Computed values

Formula, Symmetry, Functional, Optical reflectivity R at 450 nm [%], Optical reflectivity R at 550 nm [%], Optical reflectivity R at 633 nm [%], Optical reflectivity R at 650 nm [%]
Ga₂ZnLa₄, #166, r²SCAN, 61, 52, 56, 57
Ga₄NiSr, #63, r²SCAN, 62, 68, 71, 71
hcp Pt, P63/mmc, r²SCAN, 65, 70, 77, 78
silver tellurate (Ag₂TeO₄), #12, r²SCAN, 19, 18, 20, 19